Computed values

crystal; space group; case; theory; remark; result
pristine tungsten (110) substrate; -; "O atom (bonded to C and Si, and to W of the surface; one of 2 alike) of intact adsorbed Si(OEt)4, surface coverage 0.88 nm⁻²"; r2SCAN ΔSCF on r2SCAN+rVV10 geometries; "not checked against measurements; partly dissociated, with a bond stretched by over 18%; at best metastable, as a reacted form is lower"; "core-level O 1s binding-energy shift (relative to O bonded to C and Si in gaseous Si(OEt)4, after adding the adsorbate-free surface's work function) -0.48 eV; initial-state part of the O 1s shift (relative to O bonded to C and Si in gaseous Si(OEt)4, after adding the adsorbate-free surface's work function) 2.28 eV; final-state (screening) part of the O 1s shift (relative to O bonded to C and Si in gaseous Si(OEt)4, after adding the adsorbate-free surface's work function) -2.76 eV"
SiO2 on Si(001) (model 3); -; "O atom (bonded to 2 Si at 1.62 to 1.64 Å with an angle of 146°; 4.3 Å from the defect's centre; 0.5 Å into the amorphous SiO2 from the interface) at a Si vacancy with added 2 H (charge -1; spin moment 1 μB; 3.4 Å into the Si from the interface) in a stack"; r2SCAN ΔSCF on HSE06 geometries; "atoms' shifts narrowly missed their lab check; one small model of the interface; the mean of any spin-split line"; O 1s chemical shift relative to the same atom in the absence of the defect -0.33 eV
bare h-La2O3(0001); -; O atom (bonded to C, and to 2 La of the surface) of intact adsorbed HCOOH, surface coverage 0.83 nm⁻²; HSE06 ΔSCF on r2SCAN+rVV10 geometries; "its lab check passed, but had no case like this; the substrate's O line converged slowly; at best metastable, as a reacted form is lower; a bond of the surface opens; a little less sure, as it converged slowly"; ΔEB(O 1s) relative to the substrate line 2.05 eV
am-In2O3; -; "O atom (neighbours In at 2.08 Å (which has 5 O), In at 2.20 Å (6 O), In at 2.29 Å (5 O), In at 2.45 Å (6 O); 2.32 Å from the defect) at an O vacancy (charge +2; the missing O was bonded to 4 In; nearest metals In at 2.5 Å, In at 2.5 Å, In at 2.5 Å, In at 2.7 Å and In at 3.5 Å)"; LAK ΔSCF on r2SCAN geometries; "not checked against measurements; a learned potential made the glass; without the cell's charged background, about 0.2 eV higher per unit of positive charge"; O 1s core-level shift (CLS) from the mean O binding energy in the pristine film 0.10 eV
corundum (alumina); -; Ca_Al-Zr_Al pair, charge 0, atom: O with 2 Al at 1.84 to 1.86 Å, 1 Zr at 2.08 Å and 1 Ca at 2.36 Å, 2.1 Å from the defect; HSE06 ΔSCF on r2SCAN geometries; such values missed their lab check; O 1s binding energy shift with respect to the pristine bulk -0.42 eV
a-Ga-Zn-O (cation ratio Ga:Zn = 2:1); -; "O atom (neighbours Ga at 1.93 Å (which has 5 O), Zn at 1.97 Å (4 O), Ga at 1.98 Å (4 O), Zn at 2.08 Å (4 O); 2.44 Å from the defect) at interstitial H (charge -1; as H on metal; nearest metals Zn at 1.7 Å, Ga at 1.7 Å, Ga at 2.8 Å, Ga at 3.0 Å and Ga at 3.4 Å)"; LAK ΔSCF on r2SCAN geometries; "not checked against measurements; a learned potential made the glass; usually not the lowest form at this charge; without the cell's charged background, about 0.2 eV higher per unit of positive charge"; O 1s core-level shift (CLS) from the mean O binding energy in the pristine film -0.19 eV
amorphous Al2O3 on the (001) surface of bixbyite In2O3; -; "O atom (bonded to 1 W at 1.77 Å and 1 In at 2.19 Å with an angle of 147°; bonded to the added W; 0.6 Å into the bixbyite In2O3 from the interface) at W on In's site with added H (charge +3; spin moment 1 μB; at the interface) in a stack"; HSE06 ΔSCF; "atoms' shifts narrowly missed their lab check; one small model of the interface; the mean of any spin-split line; includes a wider rearrangement of the stack"; O 1s chemical shift relative to the same atom in the absence of the defect 2.02 eV
non-crystalline Al2O3 layer over a non-crystalline In3GaZn2O8 underlayer; -; "O atom (bonded to 1 Zn at 1.98 Å and 3 In at 2.11 to 2.34 Å; 4.7 Å from the defect's centre; 2.4 Å into the amorphous In3GaZn2O8 from the interface) at an O vacancy (charge 0; 5.2 Å into the amorphous In3GaZn2O8 from the interface) in a stack"; r2SCAN ΔSCF on HSE06 geometries; "atoms' shifts narrowly missed their lab check; one small model of the interface"; oxygen 1s binding energy minus its average over the interior of the amorphous In3GaZn2O8 lacking the defect 0.13 eV
zircon (ZrSiO4); -; La_Zr-H_i pair, charge 0, atom: O with 1 H at 0.99 Å, 1 Si at 1.70 Å, 1 Zr at 2.37 Å and 1 La at 2.59 Å, 1.0 Å from the defect; HSE06 ΔSCF on r2SCAN geometries; such values missed their lab check; O 1s binding energy shift with respect to the pristine bulk 2.39 eV
monoclinic HfO2(001) between Ti3AlC(001) electrodes; -; "O atom (bonded to 3 Hf at 1.98 to 2.13 Å; 3.4 Å from the defect's centre; 4.3 Å into the monoclinic HfO2(001) from the electrode's outer plane) at Nb on Hf's site (2.2 Å into the monoclinic HfO2(001) from the electrode's outer plane) in a stack"; r2SCAN ΔSCF; "atoms' shifts narrowly missed their lab check; one small model of the interface; the stack's own moments are left out; the shift's zero is unsure by a few tenths of an eV"; O 1s CLS vs. the average BE 3–5.5 Å from the metal in defect-free m-HfO2(001) -0.62 eV
amorphous InGaZnO_x (In/Ga/Zn molar ratio 4/1/1); -; "O atom (neighbours In at 2.03 Å (which has 5 O), In at 2.12 Å (5 O), In at 2.17 Å (5 O); 2.7 Å from the defect) at an O vacancy (charge 0; the missing O was bonded to 3 In; nearest metals In at 1.7 Å, In at 2.1 Å, In at 2.5 Å, In at 3.1 Å and In at 3.1 Å)"; LAK ΔSCF on r2SCAN geometries; "not checked against measurements; a learned potential made the glass; it may ionize in a larger cell"; O 1s core-level shift (CLS) from the mean O binding energy in the pristine film -0.48 eV
amorphous In-Ga-Zn oxide (In:Ga:Zn = 3:1:1); -; "O atom (neighbours In at 2.04 Å (which has 6 O), In at 2.10 Å (5 O), In at 2.10 Å (6 O); 2.81 Å from the defect) at an O vacancy holding one H (charge +1; as H on metal; the missing O was bonded to 2 In, 1 Ga and 1 Zn; nearest metals Ga at 1.7 Å, In at 2.2 Å, In at 2.3 Å, Zn at 2.7 Å and Ga at 3.2 Å)"; HSE06 ΔSCF on r2SCAN geometries; "not checked against measurements; a learned potential made the glass; includes a lasting rearrangement of the glass; without the cell's charged background, about 0.2 eV higher per unit of positive charge"; O 1s core-level shift (CLS) from the mean O binding energy in the pristine film -0.67 eV
amorphous InGaZnO_x (In/Ga/Zn molar ratio 2/3/1); -; "O atom (of a hydroxyl; neighbours Ga at 1.88 Å (which has 4 O), In at 2.15 Å (6 O); H at 0.975 Å; 0.98 Å from the defect) at interstitial H (charge +1; as a hydroxyl; nearest metals Ga at 2.4 Å, Ga at 2.6 Å, In at 2.7 Å, Ga at 2.8 Å and Ga at 3.0 Å)"; LAK ΔSCF on r2SCAN geometries; "a learned potential made the glass; without the cell's charged background, about 0.2 eV higher per unit of positive charge"; O 1s core-level shift (CLS) from the mean O binding energy in the pristine film 1.86 eV
a-In-Ga-O (cation ratio In:Ga = 1:2); -; "O atom (neighbours Ga at 1.87 Å (which has 5 O), In at 2.15 Å (6 O), Ga at 2.17 Å (5 O), In at 2.23 Å (5 O); 2.48 Å from the defect) at interstitial H (charge -1; as H on metal; nearest metals In at 1.8 Å, In at 2.0 Å, Ga at 2.7 Å, Ga at 2.9 Å and Ga at 3.0 Å)"; HSE06 ΔSCF on r2SCAN geometries; "not checked against measurements; a learned potential made the glass; usually not the lowest form at this charge; without the cell's charged background, about 0.2 eV higher per unit of positive charge"; O 1s core-level shift (CLS) from the mean O binding energy in the pristine film -1.01 eV
distorted, bare (100) slab of cubic TaN; -; O atom (bonded to Mo, and to Ta of the surface) of intact adsorbed MoOCl4, surface coverage 0.65 nm⁻²; r2SCAN ΔSCF on r2SCAN+rVV10 geometries; "not checked against measurements; the thin slab distorts; the surface is metastable, as it has a lower form; partly dissociated, with a bond stretched by over 18%; the slab is probably too thin, so it may be 0.4 eV off; at best metastable, as a reacted form is lower"; "O 1s binding energy shift relative to O bonded to Mo in gas-phase MoOCl4 (work function of the adsorbate-free surface added) -6.10 eV; O 1s BE shift, initial-state part (adsorbate-free surface WF added, reference: O bonded to Mo in gas-phase MoOCl4) -3.74 eV; electronic relaxation part of the work-function-corrected oxygen 1s XPS shift vs. O attached to Mo in MoOCl4 vapour (Φ of the adsorbate-free surface added) -2.36 eV"
α-SnO; P4/nmm; F on O's site next to In on Sn's site, charge 0, atom: O with 3 Sn at 2.16 to 2.23 Å, 1 In at 2.41 Å and 1 F at 2.70 Å, 2.4 Å from the defect; PBEsol ΔSCF on r2SCAN geometries; such values missed their lab check; O 1s binding energy shift with respect to the pristine bulk -0.19 eV
a-HfO2 on monolayer WS2; -; "O atom (bonded to 4 Hf at 2.02 to 2.71 Å; 2.3 Å from the defect's centre; 4.8 Å into the amorphous HfO2 from the interface) at an O vacancy (charge 0; 5.2 Å into the amorphous HfO2 from the interface) in a stack"; r2SCAN ΔSCF on HSE06+D3(BJ) geometries; "atoms' shifts narrowly missed their lab check; one small model of the interface"; oxygen 1s binding energy minus its average over the interior of the amorphous HfO2 lacking the defect 0.34 eV
Ge(100)-(2×1), with one H on each dimer atom; -; "O atom (in C4H10AlO; bonded to C and Al) of the adsorbed product of the step Ge-H* + AlMe2(OiPr) → Ge-AlMe(OiPr)* + CH4, coverage 0.78 per nm²"; HSE06 ΔSCF on r2SCAN+rVV10 geometries; "not checked against measurements; the product may have lower forms"; O 1s binding energy shift relative to O bonded to C and Al in gas-phase AlMe2(OiPr) -1.03 eV
HfO2/SiO2/Si0.75Ge0.25(001) (channel strained to Si); -; "O atom (bonded to 2 Si at 1.66 Å with an angle of 162°; 3.0 Å from the defect's centre; 2.7 Å into the amorphous SiO2 from the SiO2/HfO2 interface nearest the channel's lower face) at a Si dangling bond (backed by two Ge and one Si) with added OH (charge 0; 0.3 Å into the amorphous SiO2 from the Si0.75Ge0.25/SiO2 interface at the channel's lower face) in a stack"; r2SCAN ΔSCF on HSE06 geometries; "atoms' shifts narrowly missed their lab check; one small model of the interface; the alloy is an ordered stand-in"; O 1s BE shift vs. the mean BE inside defect-free a-SiO2 on the channel's top surface 0.34 eV
amorphous Al2O3 on amorphous InGaZn4O7; -; "O atom (bonded to 3 Al at 1.74 to 1.91 Å and 1 Zn at 2.05 Å; 2.4 Å from the defect's centre; 2.1 Å into the amorphous Al2O3 from the interface) at an O vacancy (charge 0; 0.1 Å into the amorphous Al2O3 from the interface) in a stack"; r2SCAN ΔSCF on HSE06 geometries; "atoms' shifts narrowly missed their lab check; one small model of the interface; includes a wider rearrangement of the stack"; oxygen 1s binding energy minus its average over the interior of the amorphous Al2O3 lacking the defect -0.04 eV
pristine rhodium (111) substrate; -; "O atom (in C4CrO4; bonded to C, and to Rh of the surface; one of 2 alike) of reacted Cr(CO)6 (split into C4CrO4 (on Rh) and 2 × CO (on Rh)), surface coverage 1.01 nm⁻²"; RPBE ΔSCF on r2SCAN+rVV10 geometries; "not checked against measurements; other products may be lower"; O 1s binding energy shift relative to O bonded to C in gas-phase Cr(CO)6 (work function of the adsorbate-free surface added) -3.71 eV
a-Ga-Zn-O (cation ratio Ga:Zn = 1:2); -; "O atom (of a hydroxyl; neighbours Ga at 1.92 Å (which has 4 O), Zn at 2.03 Å (4 O), Zn at 2.25 Å (5 O); H at 0.982 Å; 0.98 Å from the defect) at an O vacancy holding two H (charge +2; as one H on metal and a hydroxyl; the missing O was bonded to 4 Zn; nearest metals Zn at 1.8 Å, Zn at 1.9 Å, Zn at 2.1 Å, Zn at 2.4 Å and Zn at 3.4 Å)"; r2SCAN ΔSCF; "a learned potential made the glass; without the cell's charged background, about 0.2 eV higher per unit of positive charge"; O 1s core-level shift (CLS) from the mean O binding energy in the pristine film 1.23 eV
a-In-Ga-O (cation ratio In:Ga = 1:5); -; "O atom (neighbours Ga at 1.83 Å (which has 4 O), Ga at 1.86 Å (4 O), Ga at 1.93 Å (4 O); 2.45 Å from the defect) at interstitial H (charge -1; as H on metal; nearest metals Ga at 1.7 Å, Ga at 1.8 Å, Ga at 2.7 Å, Ga at 3.2 Å and Ga at 3.2 Å)"; r2SCAN ΔSCF; "not checked against measurements; a learned potential made the glass; usually not the lowest form at this charge; without the cell's charged background, about 0.2 eV higher per unit of positive charge"; O 1s core-level shift (CLS) from the mean O binding energy in the pristine film 0.15 eV
a-In-Zn-O (cation ratio In:Zn = 1:3); -; "O atom (neighbours Zn at 1.89 Å (which has 3 O), Zn at 2.07 Å (4 O), In at 2.17 Å (6 O), In at 2.26 Å (5 O); 2.56 Å from the defect) at an O vacancy (charge +2; the missing O was bonded to 1 In and 3 Zn; nearest metals Zn at 2.2 Å, Zn at 2.2 Å, In at 2.6 Å, Zn at 2.6 Å and Zn at 3.5 Å)"; r2SCAN ΔSCF; "not checked against measurements; a learned potential made the glass; without the cell's charged background, about 0.2 eV higher per unit of positive charge"; O 1s core-level shift (CLS) from the mean O binding energy in the pristine film 0.51 eV